DFT results

crystal  case  method  remark  result
one Pt atom on free-standing monolayer 1T-PtSe2 with one Se vacancy in the upper face  where it lands from above  r²SCAN+rVV10  -  Bader partial charge of platinum -0.07 e; Hirshfeld magnetic moment of Pt 0.00 μB; total spin moment of the cell 0 μB; smallest Pt···Pt distance 2.55 Å
bare a-InGaZnO4 surface  Pt atom (bonded to 8 C) of intact adsorbed Pt(MeCp)Me3, adsorption density 0.86 nm⁻²  r²SCAN on r²SCAN+rVV10 geometries  one small patch, and a learned potential made the glass  Q_Bader of Pt (ground state) 0.48 e; Bader charge on Pt in the core-hole state, including the charge of the hole 0.46 e; adsorbate Bader electron gain in the core-hole state (overstates charge transfer) 0.15